| Compound | Space group | Case | Theory | ΔE_ads of undissociated H2 at the r²SCAN level [eV] |
|---|---|---|---|---|
| GeHoTi(001) surface | No. 129 | - | r2SCAN meta-GGA | -0.09 |
| LiTa3O8 | C2/c | (110) surface | r2SCAN meta-GGA | -0.18 |
| CaGa4Ni(112) surface | No. 63 | - | r2SCAN meta-GGA | -0.40 |
| BeMgP4Sn2(100) surface | No. 82 | - | r2SCAN meta-GGA | -0.15 |
| Nb2NiSi2 | Immm | (121) surface | r2SCAN meta-GGA | -0.49 |
| BiGd3O3(100) surface | No. 12 | - | r2SCAN meta-GGA | -0.11 |
| Y4As3Se | I4/mmm | (001) surface | r2SCAN meta-GGA | -0.16 |
| Fe2Ge2NSr2(001) surface | No. 12 | - | r2SCAN meta-GGA | -0.11 |
| AgTe4Y5(001) surface | No. 87 | - | r2SCAN meta-GGA | -0.22 |
| Pd4Si4Sr(001) surface | No. 87 | - | r2SCAN meta-GGA | -0.11 |
| Sc3SbTe2 | Immm | (010) surface | r2SCAN meta-GGA | -0.19 |
| Sc3Ni6Ge2 | Im-3m | (110) surface | r2SCAN meta-GGA | -0.21 |
| InN3Sc4(10-10) surface | No. 194 | - | r2SCAN meta-GGA | -0.21 |
| Bi4Se5S | C2/m | (001) surface | r2SCAN meta-GGA | -0.06 |
| ordered AgAlTe0.5S1.5(101) surface | No. 5 | - | r2SCAN meta-GGA | -0.08 |
| Ga2Mg4Y(211) surface | No. 136 | - | r2SCAN meta-GGA | -0.21 |
| CEr2O(24-1) surface | No. 15 | - | r2SCAN meta-GGA | -0.17 |
| Bi4La2Zn(112) surface | No. 115 | - | r2SCAN meta-GGA | -0.15 |
| CaIrO3 | Cmcm | (010) surface | r2SCAN meta-GGA | -0.15 |
| Ga9Ni2Y3(001) surface | No. 71 | - | r2SCAN meta-GGA | -0.21 |
| AgTe2Tm(11-20) surface | No. 156 | - | r2SCAN meta-GGA | -0.21 |
| BeGd2Si3(111) surface | No. 69 | - | r2SCAN meta-GGA | -0.19 |
| sodium sulfite (Na2SO3) | No. 147 | (10-10) surface plane | r2SCAN meta-GGA | -0.11 |
| La4SbTe3(100) surface | No. 139 | - | r2SCAN meta-GGA | -0.15 |
| Gd2Tl3Sn3 | Pmmm | (001) surface | r2SCAN meta-GGA | -0.19 |
| 3R-copper aluminum oxide(0001) surface | - | - | r2SCAN meta-GGA | -0.94 |
| CdFeO3(100) surface | No. 62 | - | r2SCAN meta-GGA | -0.11 |
| AuH2Pd2(103) surface | No. 139 | - | r2SCAN meta-GGA | -0.15 |
| LaPtSn2(105) surface | No. 71 | - | r2SCAN meta-GGA | -0.17 |
| AgS2(010) surface | No. 14 | - | r2SCAN meta-GGA | -0.07 |
| O5Sc6(10-1) surface | No. 12 | - | r2SCAN meta-GGA | -0.17 |
| IrNbNi2(001) surface | No. 63 | - | r2SCAN meta-GGA | -0.27 |